Within DFT (PBEsol), Cr at the Co position in cobalt disilicide (space group Fm-3m) (remark: not checked against measurements; it's magnetic in only some functionals) is found to have a ΔE_f relative to the most stable Cr site (Co-rich limit set by E_f = 0 for a native defect) of 2.25 eV, a ΔE_f relative to the most stable Cr site (Si-rich limit set by E_f = 0 for a native defect) of 1.40 eV and a formation energy above that of the most favorable Cr site, for chemical potentials at the middle of their allowed range of 1.82 eV.

Cr at the Al position in copper dialuminide (space group I4/mcm) was studied in DFT (PBEsol) (remark: not checked against measurements), where its ΔE_f relative to the most stable Cr site (Cu-rich limit set by E_f = 0 for a native defect) equals 0.00 eV, its ΔE_f relative to the most stable Cr site (Al-rich limit set by E_f = 0 for a native defect) equals 0.84 eV and its formation energy above that of the most favorable Cr site, for chemical potentials at the middle of their allowed range equals 0.17 eV.